Simulation summary

Q: What does PET-OMAD-S (machine-learned potential) give for CuZnS2 (Pmc21)?
A: The lowest optical phonon at the zone centre (negative if imaginary) is 68.40 cm⁻¹.

Q: What does PBE0@PBE give for monoclinic Li2TaNbO6 (C2) (uniaxially strained by -1% along [010])?
A: The calculated band gap is 6.46 eV.

Q: What does PBEsol give for Mg2InAl3O8 (R-3m)?
A: The lowest optical phonon at the zone centre (negative if imaginary) is 143.9 cm⁻¹.

Task: estimate the r2SCAN result for rhombohedral Mg2SiGeO6 (R3).
Answer: calculated band gap 4.47 eV

Task: estimate the PBEsol result for orthorhombic Sr2BiTaO6 (Amm2) (under +1.5% shear between [001] and [100]).
Answer: energy relative to the unstrained cell 0.091 meV/atom and shear stress 0.118 GPa

Task: estimate the SevenNet-0 (machine-learned potential) result for monoclinic Hf6TaNbC8 (C2/m) ((001) plane strained biaxially by -1.5%).
Answer: volume 12.0 Å³ per atom

Q: What does RPBE give for trigonal Sn2GeTe3 (P-3m1)?
A: The calculated smallest direct gap is 0.147 eV.

Q: What does PBE+D3(BJ) give for rhombohedral Al2NP (R3m) ((0001) plane strained biaxially by -1%)?
A: The lowest optical phonon at the zone centre (negative if imaginary) is 149.1 cm⁻¹.

Q: What does PW91 give for RuNi (R-3m) (-1.6% biaxial strain in the (0001) plane)?
A: The density of states within about 0.2 eV of the Fermi level is 1.386 states/eV per atom, the mean Fermi velocity is 3.506 10⁵ m/s, the energy relative to the unstrained cell is 12.59 meV/atom and the mean in-plane stress, positive in tension is -10.23 GPa.

Q: What does MACE-MPA-0 (machine-learned potential) give for trigonal Na2TeO (P31m) (remark: without LO-TO splitting)?
A: The top optical phonon is 469 cm⁻¹.

Q: What does WC give for tetragonal AlGaB2As4 (P-42m) (remark: doubtful)?
A: The mean electron mass is 0.35 electron masses.

Task: estimate the SevenNet-0 (machine-learned potential) result for A15 V3Co ((001) plane strained biaxially by +1.6%).
Answer: energy relative to the unstrained cell 3.242 meV/atom and mean in-plane stress, positive in tension 2.602 GPa